Computed values

| Formula | Space group | Method | Result |
|---|---|---|---|
| BaCu2O2 | Fmmm, No. 69 | r2SCAN | average electron effective mass 0.33 m_e |
| Mg3Au2Sn3 | Imm2 | r2SCAN, for the best-conducting or the mean polarisation | lowest plasmon energy (best-conducting or mean polarization) 12.07 eV |